- C$_{3}$Mg$_{2}$ (space group C2/m, no. 12), (001) face, top layer Mg, then C, from the bulk band edges: hybrid DFT (HSE06) ionization energy 3.3 eV
- monoclinic O$_{2}$Zr, interstitial fluorine atom complexed with a niobium atom occupying a zirconium lattice site (F$_{i}$–Nb$_{Zr}$): hybrid DFT (HSE06) (remark: Nb_Zr–F_i(+2) can rearrange into a lower defect; Nb_Zr–F_i(+2) is lower with its parts further apart; Nb_Zr–F_i can rearrange into a lower defect; the host may rearrange around Nb_Zr–F_i(+2)) total spin moment for q = +2 2 Bohr magnetons
- Cd$_{3}$Se$_{2}$Te (space group Fdd2, no. 43), (010) face, top layer Se, then Cd$_{2}$Te, from the bulk band edges: r2SCAN+rVV10 ionization energy 5.8 eV
- Na$_{2}$O$_{5}$Te$_{2}$ (space group C2/c, no. 15), niobium atom occupying a tellurium lattice site (Nb$_{Te}$), 8f (0.06, 0.5, 0.18): r2SCAN with HSE06 band edges no-phonon line energy for electron trapping by the defect in charge state +1 2.05 eV, Franck-Condon shift d$_{FC}$ for capture of an electron by a center of charge +1 1.63 eV, mean phonon energy ħω for electron capture at q = +1 27 meV, Huang–Rhys factor (lower bound) for electron capture in the +1 charge state 60.2, classical energy barrier to non-radiative electron capture by the defect in charge state +1 0.03 eV
- Ba$_{3}$Bi$_{2}$O$_{6}$ (space group I4/mmm, no. 139), (100) face, top layer Ba$_{3}$Bi$_{2}$O$_{6}$, then Ba$_{3}$Bi$_{2}$O$_{6}$, from the bulk band edges: DFT (r2SCAN) ionization energy 2.0 eV
- monoclinic Nb$_{2}$O$_{6}$Sr, niobium-on-strontium antisite (Nb$_{Sr}$): r2SCAN with HSE06 band edges (remark: further charges may be stable) number of singly occupied orbitals in the +3 charge state 0.00, number of singly occupied orbitals in the +2 charge state 1, number of singly occupied orbitals in the +1 charge state 0.00
- TiAu (space group P4/mmm), (101) surface, ending in TiAu over TiAu: DFT (r2SCAN) magnetization integrated within the sphere around each topmost Ti atom 1.06 Bohr magnetons
- Ba$_{3}$O$_{12}$SrTi$_{4}$ (space group I4mm, no. 107), titanium vacancy (V$_{Ti}$): r2SCAN with HSE06 band edges (remark: further charges may be stable; By its imaginary polar vibration the perfect crystal would distort at 0 K, and these numbers are for the undistorted form) (2+/1+) defect level above the top of the valence band 0.31 eV, (2+/1+) defect level below the bottom of the conduction band 3.01 eV, (1+/4-) defect level above the top of the valence band 0.97 eV, (1+/4-) defect level below the bottom of the conduction band 2.36 eV
- Cu$_{2}$HgS$_{2}$SnTe$_{2}$ (space group C2, no. 5), (110) face, top layer Hg, then Te: r2SCAN+rVV10 E$_{vac}$ − E$_{F}$ 5.0 eV
- tetragonal GaScAg2Se4 (space group I-4, #82), (1 0 1) slab, terminated by Ag over Se, from the bulk band edges: hybrid DFT (HSE06) ionization energy 6.5 eV
- HfS$_{1.487}$O$_{0.513}$ (space group P$\bar{3}$m1, no. 164), randomly substituted solid solution: r2SCAN+rVV10 mean atomic volume 21 Å³ per atom
- F$_{5}$GaMg (space group C222$_{1}$, no. 20), sulfur atom occupying a fluorine lattice site (S$_{F}$), at (0.66, 0, 0), Wyckoff 4a: r2SCAN with HSE06 band edges (remark: further charges may be stable) (0/1-) defect level above the top of the valence band 5.30 eV, (0/1-) defect level below the bottom of the conduction band 3.04 eV
- PSi (space group Cmc2$_{1}$, no. 36): hybrid DFT (HSE06) calculated E$_{g}$ (monolayer) 2.59 eV
- BaSc2Si3O10 (space group P21/m), Zr on Sc's site: hybrid DFT (HSE06) (1+/0) defect level above the top of the valence band 5.50 eV, (1+/0) defect level below the bottom of the conduction band 1.34 eV, (0/1-) defect level above the top of the valence band 6.26 eV, (0/1-) defect level below the bottom of the conduction band 0.57 eV
- C$_{4}$Nb$_{5}$Ta (space group C2/m, no. 12), (001) face, top layer half a plane of Nb, then Nb and C: DFT (r2SCAN) average surface stress (f$_{xx}$ + f$_{yy}$)/2 (positive in tension) 0.7 N/m
- SrCa8As6 (space group R-3), interstitial H: r2SCAN+rVV10 with HSE06 band edges (1+/1-) defect level above the top of the valence band 0.74 eV, (1+/1-) defect level below the bottom of the conduction band 1.31 eV
- Ba$_{2}$GeS$_{2}$Se$_{2}$ (space group P2$_{1}$/m, no. 11), (001) face, top layer Ba, then S: r2SCAN+rVV10 occupied surface-state energy referenced to the valence band top 0.27 eV, average surface stress (f$_{xx}$ + f$_{yy}$)/2 (positive in tension) 0.4 N/m
- Hf2ZrPt4Sb4 (space group I-42m), N on Sb's site, site 4e at 0 0 0.27: r2SCAN with HSE06 band edges (remark: further charges may be stable) number of singly occupied orbitals in the 0 charge state 0.00, number of singly occupied orbitals in the -1 charge state 1, number of singly occupied orbitals in the -2 charge state 0.00
- Al$_{11}$NO$_{15}$ (space group P1, no. 1), nitrogen-on-oxygen antisite (N$_{O}$), at (0.78, 0.74, 0.99), Wyckoff 1a: r2SCAN with HSE06 band edges free-to-bound emission linewidth at 300 K (electron capture in charge state 0) 0.79 eV
- BiGeO$_{6}$Rh (space group P$\bar{3}$1c, no. 163), (10$\bar{1}$0) face, top layer Ge (out of RhGe), then half a plane of O, half a plane of O, Rh (out of RhGe) and Bi$_{2}$O$_{4}$: DFT (r2SCAN) average surface stress (f$_{xx}$ + f$_{yy}$)/2 (positive in tension) 0.0 N/m
- half-Heusler NiSbTb, (100) face, top layer Ni, then TbSb and, on the other side, top layer TbSb, then Ni: DFT (r2SCAN) averaged surface energy E$_{surf}$ 1.32 J/m², average isotropic surface stress (positive = tensile) 0.1 N/m
- rock-salt CaS (space group Fm$\bar{3}$m, no. 225), lithium atom occupying a calcium lattice site (Li$_{Ca}$): DD-RSH-CAM (remark: further charges may be stable) (1+/1-) defect level above the top of the valence band 0.76 eV, (1+/1-) defect level below the bottom of the conduction band 3.47 eV
- CrN$_{2}$ (space group P6$_{3}$/mmc, no. 194), (10$\bar{1}$2) face, top layer CrN$_{2}$, then CrN$_{2}$, from the bulk band edges: DFT (r2SCAN) ionization energy 4.6 eV
- Ni$_{3}$Sn$_{2}$ (space group Pnma, no. 62), (001) face, top layer Sn, then 3 Ni: DFT (r2SCAN) E$_{vac}$ − E$_{F}$ 4.7 eV